Calculated properties

Within DFT (r2SCAN), Mg2PdAg (P4/mmm) is found to have an enthalpy of formation of -0.5 eV/atom.
Within DFT (r2SCAN), NbMo (Cmmm) is found to have an enthalpy of formation of -0.1 eV/atom.
Within DFT (r2SCAN), VRu2Zn (P4/mmm) is found to have an enthalpy of formation of -0.3 eV/atom.
Within DFT (r2SCAN), ordered Hf2FeAs0.5P0.5 (Pm) is found to have an enthalpy of formation of -0.7 eV/atom.
Cu2AuGaTe4 (I-42m) was studied in r2SCAN+rVV10, where its enthalpy of formation equals -0.2 eV/atom.
Within r2SCAN+U, Cu3Co4O12 (Im-3) is found to have an enthalpy of formation of -0.8 eV/atom.
Within r2SCAN+U+rVV10, RbWBr6 (C2/c) is found to have an enthalpy of formation of -0.9 eV/atom.
Within DFT (r2SCAN), ErRh3Si2 (P6/mmm) is found to have an enthalpy of formation of -1.1 eV/atom.
Within DFT (r2SCAN), Rh3Zn (Cmmm) is found to have an enthalpy of formation of -0.2 eV/atom.
SrZnPoO (P63mc) was studied in DFT (r2SCAN), where its enthalpy of formation equals -1.7 eV/atom.
SrMgAl2Sn (Imm2) was studied in DFT (r2SCAN), where its enthalpy of formation equals -0.3 eV/atom.
Within DFT (r2SCAN), VMo2Rh9 (P4/mmm) is found to have an enthalpy of formation of -0.3 eV/atom.